Simulation summary

Compound, Space group, Case, Method, Boron-11 quadrupole coupling constant (QCC) [MHz], Quadrupole asymmetry parameter, net spin within the atom's Voronoi cell [electrons], s-projected spin magnetization within the atom's PAW sphere [electrons], Integrated p spin density inside the atomic PAW sphere [electrons]
h-BN, "P6_3/mmc, #194", "Be_B-Be_B associate, at the measured lattice, charge 0, spin 1, about C1 symmetry, nucleus: B with 3 N at 1.44 to 1.46 Å, 3.97 Å from the atom with the most spin", HSE06 hybrid DFT, 3.74, 0.14, -0.006, -0.004, -0.014